formula & case & method & remark & energy relative to the mean of the two neighbouring charge states (positive if this form is never stable) [eV] \\
\hline
amorphous InGaZnO4 & O vacancy holding one H (charge 0; as H on metal; the missing O was bonded to 1 In, 2 Ga and 1 Zn; nearest metals Ga at 1.8 Å, Zn at 2.1 Å, In at 2.3 Å, Ga at 2.4 Å and In at 3.3 Å) & HSE06 & not checked against measurements; a learned potential made the glass; a separate and much higher structure than the next lower charge's; it may ionize in a larger cell & 1.66 \\